Calculated properties

| Crystal | System | Theory | Remark | Result |
|---|---|---|---|---|
| amorphous Ta<sub>2</sub>O<sub>5</sub> with 4.7 OH/nm² | HfCl4 adsorbed on a full inhibitor layer of ethanol (bound by EtOH + OH* → C2H5O* + H2O; 4.7 per nm²), cell footprint 1.27 nm², gas pressure set to 10 Pa | transition-state theory on r2SCAN+rVV10 | not checked against measurements; one patch of a glass that a learned potential made; the slab has a lower form; with estimated vibrations | log10 of the equilibrium site occupancy (fraction of sites) by the intact molecule at 250 °C, neglecting reactions -9.3 |
| bare tungsten(110) | MoO2Cl2 adsorbed on a full inhibitor layer of butanal (bound by butanal → C4H7O* + ½ H2; 4.0 per nm²), cell footprint 1.48 nm², gas pressure set to 10 Pa | transition-state theory on rev-vdW-DF2//r2SCAN+rVV10 | not checked against measurements; with estimated vibrations | log10 of the equilibrium site occupancy (fraction of sites) by the intact molecule at 400 °C, neglecting reactions -6.6 |
| amorphous SiO<sub>2</sub> with 4.1 OH/nm² | H2O adsorbed on a full inhibitor layer of methanesulfonic acid (bound by MeSO3H + OH* → CH3SO3* + H2O; 3.4 per nm²), cell footprint 1.45 nm², gas pressure set to 10 Pa | transition-state theory on rev-vdW-DF2//r2SCAN+rVV10 | r2SCAN+rVV10 missed its lab check on layers' densities and losses; one patch of a glass that a learned potential made; the slab has a lower form | log10 of the equilibrium site occupancy (fraction of sites) by the intact molecule at 250 °C, neglecting reactions -6.4 |
| amorphous HfO2 with 6.7 OH per nm² | N,N-dimethylaniline adsorbed, 1.19 nm² cell, gas at 10 Pa | transition-state theory on rev-vdW-DF2//r2SCAN+rVV10 | not checked against measurements; one patch of a glass that a learned potential made | log10 of the equilibrium site occupancy (fraction of sites) by the intact molecule at 250 °C, neglecting reactions -6.3 |
| bare copper(111) | dichlorobis(cyclopentadienyl)hafnium adsorbed on a full inhibitor layer of aniline (bound by aniline → C6H6N* + ½ H2; 5.4 per nm²), cell footprint 1.48 nm², gas pressure set to 10 Pa | transition-state theory on r2SCAN+rVV10 | not checked against measurements; with estimated vibrations | log10 of the equilibrium site occupancy (fraction of sites) by the intact molecule at 250 °C, neglecting reactions -10.1 |
| bare cobalt(0001) | bis(cyclopentadienyl)cobalt adsorbed on a full inhibitor layer of aniline (bound by aniline → C6H6N* + ½ H2; 2.0 per nm²), cell footprint 1.47 nm², gas pressure set to 10 Pa | transition-state theory on rev-vdW-DF2//r2SCAN+rVV10 | not checked against measurements; its electronic state is in doubt; the inhibitors move aside, over an unknown barrier; with estimated vibrations | log10 of the equilibrium site occupancy (fraction of sites) by the intact molecule at 250 °C, neglecting reactions -4.4 |
| amorphous Al<sub>2</sub>O<sub>3</sub> with 7.2 OH/nm² | tetrakis(dimethylamido)hafnium adsorbed on a full inhibitor layer of (dimethylamino)trimethylsilane (bound by SiMe3(NMe2) + H* → SiC3H9* + C2H7N; 2.7 per nm²), less one molecule per cell,, cell footprint 1.11 nm², gas pressure set to 10 Pa | transition-state theory on r2SCAN+rVV10 | not checked against measurements; one patch of a glass that a learned potential made; the slab has a lower form; with estimated vibrations | log10 of the equilibrium site occupancy (fraction of sites) by the intact molecule at 250 °C, neglecting reactions -6.0 |
| bare TiN(100) | MoCl5 adsorbed on a full inhibitor layer of 1,2,4-triazole (bound by triazole → C2H2N3* + ½ H2; 5.6 per nm²), 1.78 nm² cell, gas at 10 Pa | transition-state theory on rev-vdW-DF2//r2SCAN+rVV10 | not checked against measurements; its electronic state is in doubt; with estimated vibrations | log10 of the equilibrium site occupancy (fraction of sites) by the intact molecule at 400 °C, neglecting reactions -6.6 |